First-principles data

[r²SCAN+U+rVV10 shifted to the HSE06 gap] Ba2VBr6 (space group P21/c): onset of direct absorption at 1 per μm = 5.12 eV, theoretical onset above band gap = 0.85 eV, onset of direct absorption at 10 per μm = 5.94 eV, direct absorption at 589 nm = 0.00 per μm, efficiency of an ideal solar cell 0.5 μm thick by direct absorption = 0.0 %
[r²SCAN shifted to the HSE06 gap] Na5Ti2Si2O9(PO4) (space group P-1): onset of direct absorption at 1 per μm = 4.67 eV, theoretical onset above band gap = 0.28 eV, onset of direct absorption at 10 per μm = 5.12 eV, direct absorption at 589 nm = 0.00 per μm, efficiency of an ideal solar cell 0.5 μm thick by direct absorption = 0.0 %